Computed values

Q: What does RPBE//rev-vdW-DF2 give for the conversion of adsorbed RuCl2(CO)3 and adsorbed aluminum into adsorbed RuCl(CO)3 and adsorbed AlCl on Ru(0001) (remark: this method puts whole depositions too far uphill)?
A: The reaction energy with each species adsorbed separately is -1.23 eV.

Task: estimate the HSE06 on r2SCAN+rVV10 geometries result for a free-standing (001) slab of monoclinic (P21/c) HfO$_2$ with 6 cation layers (with 2 × (O replaced by NH) on each face per 26 Å² cell) (remark: not checked against measurements; sensitive to the arrangement of H).
Answer: magnitude of the vacuum-level offset between the two faces 0.00 eV and ionization potential change ΔI compared with the bare slab (bulk valence band top to vacuum level, both faces averaged) -2.04 eV

Q: What does optB88-vdW//rev-vdW-DF2 give for H atom transfer from adsorbed CH$_3$CNCH$_2$ to the Al-terminated θ-CuAl$_2$(001) surface, leaving CH$_2$CNCH$_2$* (remark: not checked against measurements; the surface itself rearranges)?
A: The reaction energy with each species adsorbed separately is -0.06 eV.

Q: What does RPBE-D3//r2SCAN+rVV10 give for PH$_3$ adsorbed on the α-cristobalite SiO$_2$ (101) surface (4.9 single silanols nm⁻²) (coverage 0.61 per nm², intact) (remark: the same calculation in r2SCAN+rVV10 missed its lab check)?
A: The E$_{slab}$+ads − E$_{slab}$ − E$_{ads}$,free is -0.28 eV.

Task: estimate the LAK ΔSCF on r2SCAN geometries result for a Ga atom (neighbours O at 1.83, 1.85 and 1.89 Å; H at 1.57 Å; nearest metal Ga at 3.00 Å; 1.57 Å from the defect) at an O vacancy holding one H (charge +1; as H on metal; the missing O was bonded to 2 Ga and 2 Zn; nearest metals Ga at 1.8 Å, Zn at 2.1 Å, Ga at 2.4 Å, Zn at 2.6 Å and Ga at 3.4 Å) in amorphous Ga-Zn-O with Ga:Zn = 2:1 (remark: not checked against measurements; a learned potential made the glass; without the cell's charged background, about 0.2 eV higher per unit of positive charge).
Answer: Ga 2p binding energy relative to the average for gallium in the defect-free film -0.10 eV

Q: What does PBE0-D3(BJ) give for the gas-phase reaction Mo(OEt)6 → Mo(OH)(OEt)5 + C2H4?
A: The transition-state imaginary wavenumber (magnitude) is 1403 1/cm, the C···H separation in the TS structure for the bond undergoing scission is 1.269 Å, the O···C separation in the TS structure for the bond undergoing scission is 2.106 Å and the transition-state O-H bond length (bond being formed) is 1.450 Å.

Task: estimate the ωB97M-V//ωB97X-D3(BJ) result for the Cu⁻ + OAc channel in DEA to Cu(OAc) in the gas phase (remark: not checked against measurements).
Answer: thermodynamic threshold (T = 0 K) 2.48 eV

Q: What does RPBE//rev-vdW-DF2 give for the reaction CNH2* → NH2* + C* on Si-terminated HfSi(210) (axes b < c < a)?
A: The activation energy from the adsorbed reactant is 1.45 eV.

Task: estimate the harmonic transition-state theory on r2SCAN+rVV10//rev-vdW-DF2 result for the reaction SiFI2* → SiI2* + F* on Si-terminated tetragonal MoSi2(112) (remark: the same calculation in rev-vdW-DF2 missed its lab check on barriers; only an estimate, as no saddle converged).
Answer: log10(k$_f$/s⁻¹) at 200 °C 7.1, log10(k$_f$/s⁻¹) at 300 °C 8.0 and log10(k$_f$/s⁻¹) at 400 °C 8.7

Task: estimate the a collision-limit estimate on ωB97M(2)//PBE0-D3(BJ) with Lindemann falloff result for the gas-phase reaction CoO → Co + O (remark: not checked against measurements).
Answer: log10 of an upper bound on the rate constant in s⁻¹ at 300 °C, in 100 Pa of N$_2$ -30.8

Q: What does r2SCAN ΔSCF give for an O atom (neighbours Ga at 1.85 Å (which has 4 O), Zn at 2.00 Å (4 O), Zn at 2.03 Å (3 O), In at 2.32 Å (5 O); 2.37 Å from the defect) at an O vacancy holding one H (charge -1; as H on metal; the missing O was bonded to 2 Ga and 2 Zn; nearest metals Ga at 1.8 Å, Ga at 2.2 Å, Zn at 2.4 Å, Zn at 2.6 Å and Zn at 2.9 Å) in amorphous InGaZnO_x (In/Ga/Zn molar ratio 1/3/6) (remark: not checked against measurements; a learned potential made the glass; metals trap two of the electrons, and in HSE06 such forms are almost never as stable as charge +1; without the cell's charged background, about 0.2 eV higher per unit of positive charge)?
A: The O 1s binding energy relative to the average for oxygen in the defect-free film is -0.06 eV.

Task: estimate the r2SCAN+rVV10//rev-vdW-DF2 result for OH adsorbed on O-precovered Mo(110) with 6.2 O atoms per nm² (1.12 nm² cell) (remark: the same calculation in rev-vdW-DF2 missed its lab check on clean surfaces).
Answer: ΔE$_f$ [H$_2$O(g)/H$_2$(g) reference] -1.47 eV and adsorption energy difference from the bare surface (positive if weaker) 0.09 eV